First-principles data

Within r²SCAN+rVV10, the band of the antisymmetric C-H stretch of CH3 bonded to C (mixed with the C-H stretch of CH2 bonded to C and N; 13 modes per cell) at the reacting site after the step O-H* + Hf(NEt2)4 → O-Hf(NEt2)3* + HNEt2 on hydroxylated (101) face of α-cristobalite SiO2 with 4.9 OH nm⁻² present as single silanols (supercell cross-section 1.6 nm²) (remark: the product may have lower forms) is found to have a mean length of the stretching bonds of 1.093 Å and a Cartesian force constant between the bond's two atoms (along the bond) of 29.7 eV/Å².